Computed values

A neutral Mg-on-Y antisite in Mg3Y3AgCuZn in P-6 (27-atom cell) was studied in r2SCAN meta-GGA, where its electronic density of states near the Fermi level (within about 0.4 eV) equals 0.723 states/eV per atom. A Se dopant on a P site (SeP) (3-fold site) in RhNiP in P31m, #157 (1 in 9) was studied in rVV10, where its electronic density of states near the Fermi level (within about 0.4 eV) equals 0.444 states/eV per atom. Within HSE06 hybrid DFT, a N dopant on a C site (NC) (site 1 of 2) in GeSi11C2 in R3m, #160 (1 in 6) is found to have an electronic density of states near the Fermi level (within about 0.4 eV) of 0.083 states/eV per atom. Zr2V3W in R-3m, #166 was studied in r²SCAN+SOC, where its electronic density of states near the Fermi level (within about 0.4 eV) equals 1.347 states/eV per atom. Within r²SCAN+D4, a neutral Ga vacancy defect (VGa) (4-fold site) in Ca2ZnGa3Al4 in P-4m2, #115 (30-atom cell) is found to have an electronic density of states near the Fermi level (within about 0.4 eV) of 0.284 states/eV per atom. Within r2SCAN meta-GGA, a neutral Ag-on-Ga antisite in AgCu2GaS4 in Pmn21 (32-atom cell) is found to have an electronic density of states near the Fermi level (within about 0.4 eV) of 0.666 states/eV per atom. A Zn dopant on a Si site (ZnSi) (5-fold site) in NpIr2Si2 in P4/nmm, #129 (25% Zn) was studied in optB88-vdW (remark: not the ground state), where its electronic density of states near the Fermi level (within about 0.4 eV) equals 1.540 states/eV per atom, its spin polarization near the Fermi level equals 63.62 %, its total spin magnetic moment of the cell equals 7.417 Bohr magnetons and its largest atomic spin magnetic moment equals 3.700 Bohr magnetons. Within r2SCAN meta-GGA, a Pb dopant on a Pd site (PbPd) in L12 FePd3 (1 in 24) is found to have an electronic density of states near the Fermi level (within about 0.4 eV) of 0.744 states/eV per atom, a spin polarization near the Fermi level of -54.80 % and a largest atomic spin magnetic moment of 3.638 Bohr magnetons. A Pd dopant on an Au site (PdAu) (site 4 of 4) in Ca3Au8Si3 in P-1, #2 (1 in 16) was studied in WC, where its electronic density of states near the Fermi level (within about 0.4 eV) equals 0.365 states/eV per atom. A Sb dopant on a Po site (SbPo) in Ra2CuPoO6 in Fm-3m, #225 (1 in 4) was studied in r²SCAN+SOC, where its electronic density of states near the Fermi level (within about 0.4 eV) equals 0.351 states/eV per atom. Within HSE06 hybrid DFT, a Se dopant on a B site (SeB) in AlB2-type MoB2 (12.5% Se) is found to have an electronic density of states near the Fermi level (within about 0.4 eV) of 0.208 states/eV per atom. A Pt dopant on a Pd site (PtPd) in CaPd3Au2 in P6/mmm, #191 (16.7% Pt) was studied in mBEEF, where its electronic density of states near the Fermi level (within about 0.4 eV) equals 0.540 states/eV per atom.